DFT results

According to r2SCAN meta-GGA, tin at the aluminum position in corundum (aluminium oxide) (charge -1, atom: Al with 6 O at 1.90 to 1.93 Å, 3.0 Å from the defect) has an Al Bader charge q (ground state) of 2.51 e and a change in Al Bader charge relative to the perfect crystal of 0.00 e.